Simulation summary

Task: estimate the hybrid DFT (HSE06) result for KHCl2 in P63/mmc.
Answer: theoretical band gap 6.33 eV

Q: What does DFT (r2SCAN) give for Ca3AgAu2P3 in P6_3/mmc?
A: The volumetric mass density is 6.34 g cm⁻³, the ΔE vs. competing phases is 10 meV per atom, the cohesive energy per atom is 3.86 eV atom⁻¹ and the N(EF) is 0.02 per eV per atom.

Task: estimate the DFT (PBE) result for SbBO4 in I41/amd.
Answer: ΔHf -1.57 eV atom⁻¹

Task: estimate the r2SCANh result for BaO in I41md.
Answer: theoretical band gap 3.69 eV
Experiment gives BaO (Fm-3m) a band gap of 4.2 eV (single crystal).

Q: What does DFT (PBE) give for rock-salt lanthanum monoselenide in Fm-3m?
A: The volumetric mass density is 6.36 g cm⁻³, the ΔE vs. competing phases is -230 meV per atom, the cohesive energy per atom is 5.42 eV atom⁻¹ and the N(EF) is 0.68 per eV per atom.
Measurements on it find a cohesive energy of 1062 kJ/mol (extrapolated to 0 K from high temperature, Knudsen effusion mass spectrometry).

Task: estimate the DFT (r2SCAN) result for RbY2F7 in Cmmm.
Answer: ΔHf -4.19 eV atom⁻¹

Q: What does DFT (r2SCAN) give for ReCoP in Pnma (spin-paired calculation)?
A: The cell volume per atom is 11.6 Å³/atom.

Task: estimate the DFT (r2SCAN) result for LaLuF6 in Pmc2_1.
Answer: net magnetic moment μ 0.00 μB/atom

Q: What does r2SCAN+rVV10 give for NaOH·H2O in P2?
A: The net magnetic moment μ is 0.00 μB/atom.

Task: estimate the DFT (r2SCAN) result for TiCoAuAl in F-43m.
Answer: cell volume per atom 14.8 Å³/atom

Q: What does DFT (r2SCAN) give for LuMnGe in P4/nmm?
A: The maximum on-site magnetic moment is 3.66 μB, the volume magnetization μ0M is 0.00 T, the absolute DOS spin polarization at EF is 0.0 % and the energy of the lowest non-ferromagnetic order relative to the ferromagnetic state is -51 meV per magnetic atom.

Task: estimate the DFT (PBE) result for K3TaS4 in I-43m.
Answer: net magnetic moment μ 0.00 μB/atom

Q: What does DFT (r2SCAN) give for copper cobaltite in P2/m?
A: The net magnetic moment μ is 0.14 μB/atom.

Q: What does hybrid DFT (HSE06) give for Tl2PdSe2 in Pbam?
A: The theoretical smallest direct band-gap energy Eg,dir is 0.84 eV.

Q: What does r2SCAN+rVV10 give for Tl2PtO2 in Ibam?
A: The volumetric mass density is 10.83 g cm⁻³ and the cohesive energy per atom is 3.81 eV atom⁻¹.

Task: estimate the DFT (r2SCAN) result for potassium ferrite in Pna2_1 (transition: Néel).
Answer: energy of the spin-disordered state relative to the magnetically ordered state 219 meV per spin, ratio of spin-disordered to spin-ordered local moment magnitude 102 % and P(spin-disordered) − P(spin-ordered) 1.5 GPa

Q: What does a fit to the RPA's screening (on r2SCAN's bands) give for CaMgAsH in P4/nmm?
A: The inverse screening radius is 1.20 Å⁻¹.

Task: estimate the r2SCAN+U result for PbNi3O6 in P-1.
Answer: cell volume per atom 11.8 Å³/atom

Q: What does r2SCAN+rVV10 give for Rb2Mo6Se3S3 in P-6?
A: The ΔHf is -0.89 eV atom⁻¹.

Q: What does DFT (PBEsol) give for Zr3RhO in Cmcm?
A: The net magnetic moment μ is 0.00 μB/atom.

Q: What does DFT (PBE) give for barium tantalum oxynitride in Pmma (spin-paired calculation)?
A: The cell volume per atom is 14.1 Å³/atom.

Task: estimate the r2SCAN+U+rVV10 result for Cs2MnPdCl6 in P4/mmm.
Answer: cell volume per atom 25.6 Å³/atom

Q: What does r2SCAN+rVV10 give for MnH(NH2) in Pma2?
A: The maximum on-site magnetic moment is 3.46 μB, the volume magnetization μ0M is 0.00 T and the energy of the lowest non-ferromagnetic order relative to the ferromagnetic state is -386 meV per magnetic atom.

Q: What does DFT (r2SCAN) give for Th2Mn2I in Cmcm?
A: The net magnetic moment μ is 0.00 μB/atom.